compound & symmetry & system & functional & mass loss as H2 in the first decomposition step [%] \\
\hline
Li18Rh4Be3H15 & I4mm & - & r2SCAN & 2.61 \\
MgNiH3 & Pm-3m & - & r2SCAN & 0.78 \\
K4CaAl2H12 & R-3m & - & r2SCAN & 2.30 \\
Mg3Rh2H12 & P-3 & - & r2SCAN & 1.73 \\
MgBe2H6 & C2/c & species: H2, start: crystal & r2SCANh & 8.33 \\
CaY3H8 & Pm-3m & - & r2SCAN & 0.64 \\
Sc3PdH4 & P4/mmm & - & r2SCAN & 0.82 \\
Li14Rh3Be2H11 & I4mm & - & r2SCAN & 2.55 \\